Simulation summary

According to transition-state theory on ωB97M-V//r²SCAN+rVV10, the reaction O-H* + Hf(NEtMe)4 → O-Hf(NEtMe)3* + HNEtMe (Hf(NEtMe)4 = tetrakis(ethylmethylamido)hafnium) at a full inhibitor layer of (dimethylamino)trimethylsilane (bound by SiMe3(NMe2) + H* → SiC3H9* + C2H7N; 2.8 per nm²), less one molecule per cell, on a-SiO<sub>2</sub> (4.1 OH/nm²) (supercell area 1.45 nm², p<sub>gas</sub> = 10 Pa) (remark: not checked against measurements; from a constrained structure, not a true saddle; one patch of a glass that a learned potential made; the slab has a lower form; with estimated vibrations) has an Arrhenius activation energy for reaction from the adsorbed state (250 °C) of 0.32 eV, a log10[k(250 °C)/s⁻¹] for the adsorbed precursor state reacting of 5.6, a log10 of the reverse rate constant in s⁻¹ at 250 °C of -2.6 and a log10 of the reaction probability at 250 °C of -6.9. At the ωB97M-V/C-PCM//B3LYP-D4 level, the aqueous cleavage of the Hf-O bond of Hf(OH)3-OAl(OH)2(H2O) (a cluster model of doped or mixed HfO2) by HF with H3O⁺ (route starting with metal binding of the new group, in 1 M pre-associated etchant with 3 extra explicit solvent waters) (remark: this method missed its lab check; the change with temperature is unreliable; the metal has fewer neighbors than in many solids, so may react far more easily than its film; the metal may hold too few waters; ωB97M-V's barriers on metals are below measured ones; forms with a further bridge, which can be much lower, were left out) shows a log10 of the pseudo-first-order Eyring rate constant per bond in s⁻¹ at 80 °C and 1 mol/L preassociated etchant of 5.5. According to ωB97M-V//ωB97X-D3(BJ), dissociative electron attachment to gas-phase SiCl<sub>3</sub>Br yielding Br⁻ and SiCl<sub>3</sub> (remark: not checked against measurements) has a 0 K thermochemical limit for the reaction of 0.68 eV. At the r²SCAN+rVV10//rev-vdW-DF2 level, C2H2 adsorbed on Ni/Si-terminated NiSi(111) precovered with 13.0 Si per nm² (1.16 nm² cell) (remark: the same calculation in rev-vdW-DF2 missed its lab check on clean surfaces) shows an adsorption energy E<sub>ads</sub> (negative = bound) of -2.83 eV and a ΔE<sub>ads</sub> relative to the clean surface (positive = weaker adsorption) of 0.35 eV. At the B2GP-PLYP-D3(BJ)//ωB97X-D3(BJ) level, the AlCl⁻ + SiH<sub>3</sub> channel of dissociative attachment to Al(SiH<sub>3</sub>)Cl in the gas phase (remark: not checked against measurements) shows a 0 K thermochemical limit for the reaction of 0.94 eV. According to BEEF-vdW on rev-vdW-DF2 geometries, an ordered monolayer of the phosphonic acid C11H23O3P (R-PO(OH)2 → RPO3H* + ½ H2, R = undec-10-enyl) on pristine Mo(110) (surface density 4.77 molecules per nm², 1 in each cell) (remark: this kind of calculation missed its lab check; such changes were mostly too negative) has an overlayer-induced change in work function ΔW of -2.20 eV. At the HSE06 level, polar orthorhombic Hf<sub>0.5</sub>Zr<sub>0.5</sub>O<sub>2</sub> whose cation sites are 12.5% Al and 6.25% Si, with 3.12% of the O sites vacant to compensate (cell and ions relaxed to zero stress, single Hf<sub>13</sub>Zr<sub>13</sub>Al<sub>4</sub>Si<sub>2</sub>O<sub>62</sub> SQS cell, single-domain state, 1 along the long axis, 3 along P measured from the fluorite phase) (remark: not checked against measurements; the polar phase is strongly distorted; uncertain, as one strain is very soft; functionals disagree widely) shows a piezoelectric coefficient d<sub>33</sub> of -1.8 pm/V. At the LDA level, the polar Pca2₁ phase of Hf<sub>0.5</sub>Zr<sub>0.5</sub>O<sub>2</sub> with 18.8 cat.% Al and compensating vacancies on 4.69% of O sites (zero stress, one Hf<sub>13</sub>Zr<sub>13</sub>Al<sub>6</sub>O<sub>61</sub> special quasirandom structure (SQS)) (remark: not checked against measurements) shows a ⟨ε<sub>∞</sub>⟩ of 4.95. At the transition-state theory on optB88-vdW//r²SCAN+rVV10 level, the reaction Hf(NMe2)4 → Hf(NMe2)3* + NMe2* (Hf(NMe2)4 = tetrakis(dimethylamido)hafnium) at a full inhibitor layer of trimethylamine (bound by NMe3 → C3H8N* + ½ H2; 3.4 per nm²) on bare W(110) surface (supercell area 1.48 nm², p<sub>gas</sub> = 10 Pa) (remark: not checked against measurements; no saddle was found; the inhibitors move aside, over an unknown barrier; the product can fall back, so it assumes a further step that takes 1 s; the products lie above the transition state; with estimated vibrations) shows a lg(r<sub>net</sub> / s⁻¹) per site, competing pathways excluded, T = 150 °C of -41.1, a lg(r<sub>net</sub> / s⁻¹) per site, competing pathways excluded, T = 250 °C of -37.0 and a lg(r<sub>net</sub> / s⁻¹) per site, competing pathways excluded, T = 350 °C of -34.2. At the PBEsol level, the band of the antisymmetric N-H stretch of weakly hydrogen-bonded NH2 bonded to Hf and Si (one mode per cell) at the reacting site before the step N-HfCl3* + NH3 → N-HfCl2(NH2)* + HCl (earlier: HfCl4 binds at N-H and loses Cl as HCl) on β-Si<sub>3</sub>N<sub>4</sub>(0001) with 6.0 NH<sub>2</sub>/nm² and 6.0 NH/nm² (simulation cell of 1.5 nm²) (remark: not checked against measurements) shows an infrared intensity per cell for polarization perpendicular to the surface of 14 km/mol. At the r²SCAN level, MoSi2 (space group I4/mmm) (C11b structure, under a constant hydrostatic tension of 2 GPa, in tension along [100], other stresses relaxed, stress and strain counted from the hydrostatic state) (remark: past the first instability in r2SCAN) shows a strain perpendicular to both the pulling direction and [010] at 15% axial extension of -1.6 %, a strain perpendicular to both the pulling direction and [010] at 16.6% axial extension of -1.7 %, a strain perpendicular to both the pulling direction and [010] at 17.5% axial extension of -1.7 %, a strain perpendicular to both the pulling direction and [010] at 18.1% axial extension of -1.8 %, a strain perpendicular to both the pulling direction and [010] at 18.8% axial extension of -1.7 % and a strain perpendicular to both the pulling direction and [010] at 20% axial extension of -1.6 %. According to HSE06+rVV10 on r²SCAN+rVV10 geometries, single Co atom on S-deficient freestanding monolayer 1H-WS<sub>2</sub>, two neighbouring S atoms removed from the top surface (deposited from above, final relaxed position, 79 atoms in the periodic sheet) has an absolute HOMO level on the vacuum scale, atom side of -5.80 eV and a LUMO energy relative to the vacuum level on the atom's side of -4.29 eV. According to B2GP-PLYP-D3(BJ)//ωB97X-D3(BJ), the gas-phase ion-pair formation e⁻ + CuO → Cu⁺ + O⁻ + e⁻ (remark: not checked against measurements) has a 0 K thermochemical limit for the reaction of 9.14 eV. At the PBEsol level, the Ga<sub>Si</sub> defect in CaF2-type nickel disilicide (remark: not checked against measurements) shows a principal value of the isotropic elastic dipole tensor, P (positive = expansive) of 1.1 eV. According to HISS, a Si dangling bond (backed by two Si and one Ge, a centre of the Pb family) near the interface of SiO2 on Si0.75Ge0.25(001) strained to Si (0.9 Å into the Si0.75Ge0.25 from interface 1, total charge 0, reaction: Si• + NH3 → Si-NH2 + H) (remark: one path at one site in one model; the bonds that change differ from those named; the released atom ends up bonded, not free; may include a change elsewhere in the stack; the products have a lower arrangement; not checked against measurements) has an E<sub>TS</sub> − E<sub>FS</sub> of 0.78 eV. At the B2GP-PLYP-D3(BJ)//ωB97X-D3(BJ) level, gaseous NiF(dmap) (name: (1-dimethylamino-2-propoxo)fluoronickel) (remark: not checked against measurements; an electronic state is unsure) shows an ionisation energy (vertical) of 9.37 eV. According to PBE0-D3(BJ)//ωB97X-D3(BJ), gaseous RuMe2⁺ (quartet, cation of: dimethylruthenium) (remark: the doublet is spin-contaminated, so the true gap may differ much) has an electronic energy of the doublet relative to the quartet of 0.52 eV. At the PBEsol level, Cl substituting for Ir at the IrAl(110)/Ta-terminated WC-type TaN(0001) coincidence interface (solute coverage 1 atom per 1.14 nm², 9:16 coincidence cell, 5.9° rotation, TaN strained -0.4% and -4.2%) (remark: the same calculation in r2SCAN missed its lab check; an idealized interface, with no sites tried inside the TaN; the conductor would break within itself first) shows a Rice-Wang ΔW<sub>sep</sub> per solute, solute retained on the cleaved TaN surface (< 0 embrittling) of -3.95 eV. At the r²SCAN on r²SCAN+rVV10 geometries level, a vacuum-separated HfO<sub>2</sub> (110) slab containing 6 cation planes and constructed from the tetragonal structure (space group P42/nmc) (Miller indices referred to a 3.6 × 3.6 × 5.2 Å cell, 1×2 surface cell, clean surfaces, symmetry-constrained) (remark: not checked against measurements) shows an E<sub>rel</sub> of the parent crystal (reference: bulk monoclinic P21/c) of 147.5 meV per cation. At the r²SCAN+rVV10 level, the removal of one surface atom as Ru(g) on ruthenium (0001) surface, bare before adsorption, with 5.3 × 10¹⁴ Cl atoms/cm² adsorbed (cell area 0.76 nm²) (remark: not checked against measurements; an upper bound) shows an energy required for removal at the least strongly held site found, any ligands being taken from the surface of 8.19 eV. According to optB88-vdW//rev-vdW-DF2, the elementary step cyclo[CH(SiH)CHCHCHCH]* ⟶ cyclo[CH(Si)CHCHCHCH]* + H* on the Si-terminated (111) facet of TiSi<sub>2</sub> in the C54 structure (remark: the same calculation in rev-vdW-DF2 missed its lab check) has a barrier height from the adsorbed reactant to the transition state of 0.56 eV. According to DD-RSH-CAM, the W<sub>Zn</sub> defect in zinc-blende ZnSe has a zero-phonon energy for electron capture at a centre of charge +2 of 1.73 eV, a Franck–Condon relaxation energy on electron trapping by the +2 charge state of 0.40 eV, an average phonon energy ⟨ħω⟩ for electron trapping at a defect of charge +2 of 22 meV, a S (Huang–Rhys, lower bound) for e⁻ capture at q = +2 of 18.0, a classical NMP barrier (e⁻ capture, initial charge state +2) of 1.10 eV and a PL band maximum ħω_max for radiative capture of a CBM electron in charge state +2 of 1.33 eV. According to r²SCAN-D4//ωB97X-D3(BJ), dissociative electron attachment to gas-phase TaCl<sub>3</sub>Br<sub>2</sub> yielding TaCl<sub>2</sub>Br<sub>2</sub>⁻ + Cl (remark: not checked against measurements) has a 0 K thermochemical limit for the reaction of 1.88 eV. According to r²SCAN+rVV10, cubic rocksalt (B1) AlN with calcium and silicon substituting 12.5% and 12.5% of the cations, respectively (zero stress, one Al<sub>36</sub>Ca<sub>6</sub>Si<sub>6</sub>N<sub>48</sub> special quasirandom structure (SQS)) has an effective coordination number of N of 5.3 and an average bond length of N of 2.028 Å.